First-principles data

Formula & Space group & System & Functional & Remark & V/N [Å3/atom] \\
\hline
Ag7Ge & Fm-3m & biaxial ε∥ = +1%, (001) plane & PET-OMAD-S (machine-learned potential) & - & 16.8 \\
Pd4Al3Ga3 & P2/c & - & DFT (r2SCAN) & - & 16.0 \\
CoPt7 & I4/mmm & biaxial ε∥ = +1.6%, (001) plane & SevenNet-0 (machine-learned potential) & - & 15.3 \\
MnCdAl2 & I4/mmm & - & MACE-MPA-0 (machine-learned potential) & not the ground state & 16.6 \\